DFT results

Task: estimate the r2SCAN+rVV10 result for Tm2Te3 (thulium telluride) (Fddd, no. 70).
Answer: theoretical density 7.25 g/cm3 and formation energy with respect to competing phases -73 meV per atom

Q: What does r²SCAN give for ordered Rb0.5Na0.5Cu3S2 (P-3m1, no. 164)?
A: The electronic part of the relative permittivity at the r²SCAN level is 5.56.